DFT results

r2SCAN with spin–orbit coupling gives MgBiKF6 in P-31c, trigonal a valence-band spin-splitting energy of 0.00 meV, a coefficient α of the SOC-induced valence-band spin splitting of 0.00 eV Å, a CB spin splitting of 0.00 meV and a conduction-band spin-splitting coefficient α of 0.00 eV Å.